DFT results

When the gas-phase dissociative electron attachment e⁻ + GaCl(NMe3) → GaCl⁻ + NMe3 is calculated with CCSD(T)//ωB97X-D3(BJ) (remark: not checked against measurements), the thermochemical onset at 0 K is 0.41 eV.
When the gas-phase dissociative electron attachment e⁻ + GaMe(SH) → Ga(SH) + CH3⁻ is calculated with r2SCAN-D4//ωB97X-D3(BJ) (remark: not checked against measurements), the thermochemical onset at 0 K is 1.30 eV.
When the fragmentation of gaseous IrF₃(NH₂) into IrF₃ and NH₂⁻ upon electron capture is calculated with CCSD(T)//ωB97X-D3(BJ) (remark: not checked against measurements), the thermochemical onset at 0 K is 2.38 eV.
We ran PBE0-D3(BJ)//ωB97X-D3(BJ) on the gas-phase electron-impact dissociative ionization e + Ga(OH)₂ → Ga(OH)⁺ + OH + 2e (remark: not checked against measurements) and found that its thermochemical onset at 0 K is 11.63 eV.
When formation of the CO⁺ fragment ion via e⁻ + Ni(CO) → Ni + CO⁺ + 2e⁻ in the gas phase is calculated with B2GP-PLYP-D3(BJ)//ωB97X-D3(BJ) (remark: not checked against measurements; the double hybrid and the other functionals disagree), the thermochemical onset at 0 K is 16.83 eV.
We ran PBE0-D3(BJ)//ωB97X-D3(BJ) on the gas-phase dissociative ionization e⁻ + AlH2(OMe) → AlH2⁺ + OCH3 + 2 e⁻ (remark: not checked against measurements) and found that its thermochemical onset at 0 K is 11.86 eV.
We ran ωB97M-V//ωB97X-D3(BJ) on the gas-phase dissociative ionization e⁻ + SiH2(SMe) → SiH(SMe) + H⁺ + 2 e⁻ (remark: not checked against measurements) and found that its thermochemical onset at 0 K is 15.57 eV.
When the gas-phase ion-pair formation e⁻ + GeMeCl3 → GeCl3⁻ + CH3⁺ + e⁻ is calculated with ωB97M-V//ωB97X-D3(BJ) (remark: not checked against measurements), the thermochemical onset at 0 K is 9.21 eV.
When the gas-phase ion-pair formation e⁻ + ZnCl2(PH3) → ZnCl2⁻ + PH3⁺ + e⁻ is calculated with CCSD(T)//ωB97X-D3(BJ) (remark: not checked against measurements), the thermochemical onset at 0 K is 9.18 eV.
We ran ωB97M-V//ωB97X-D3(BJ) on electron-impact dissociative attachment of CHBrI gas forming CBrI and H⁻ (remark: not checked against measurements) and found that its thermochemical onset at 0 K is 3.07 eV.
When the gas-phase ion-pair formation e⁻ + GeMe2Br2 → GeMeBr2⁻ + CH3⁺ + e⁻ is calculated with ωB97M-V//ωB97X-D3(BJ) (remark: not checked against measurements), the thermochemical onset at 0 K is 10.01 eV.
We ran r2SCAN-D4//ωB97X-D3(BJ) on the gas-phase dissociative ionization e⁻ + Ru(CO)(CNMe) → Ru(CNMe) + CO⁺ + 2 e⁻ (CNMe: methyl isocyanide) (remark: not checked against measurements; a ground state's spin is unsure) and found that its thermochemical onset at 0 K is 16.13 eV.
When the fragmentation of gaseous CrO₂(OH)₂ into CrO₂(OH) and OH⁻ upon electron capture is calculated with CCSD(T)//ωB97X-D3(BJ) (remark: not checked against measurements; some of this molecule's thresholds have a large triples correction; spin-contaminated), the thermochemical onset at 0 K is 2.05 eV.
When the dipolar dissociation (DD) channel e⁻ + TeH(SH) → H⁻ + [Te(SH)]⁺ + e⁻ (gas phase) is calculated with B2GP-PLYP-D3(BJ)//ωB97X-D3(BJ) (remark: not checked against measurements; a ground state's spin is unsure), the thermochemical onset at 0 K is 10.43 eV.
We ran PBE0-D3(BJ)//ωB97X-D3(BJ) on electron-impact dissociative attachment of WSCl₃ gas forming WCl₃ and S⁻ (remark: not checked against measurements) and found that its thermochemical onset at 0 K is 2.83 eV.
When the gas-phase dissociative ionization e⁻ + SnMeBr → SnBr + CH3⁺ + 2 e⁻ is calculated with B2GP-PLYP-D3(BJ)//ωB97X-D3(BJ) (remark: not checked against measurements), the thermochemical onset at 0 K is 12.07 eV.